Calculated properties

compound	symmetry	method	remark	magnetic moment [μB per atom]
L11 PtCu	-	r2SCAN+rVV10	-	0.0
TlBiTe2	R-3m	r²SCAN	-	0.0
wurtzite cadmium oxide	-	r²SCAN	-	0.0
chalcopyrite cadmium germanium phosphide	-	HSEsol	-	0.0
BaCaMg	I4mm	r²SCAN	the magnetic order is undecided	0.0
SrBiO3	P21/c	r2SCANh	-	0.0
Cu8Si	I4/mmm	r²SCAN	-	0.0
K2CuP	Cmcm	r2SCAN+rVV10	-	0.0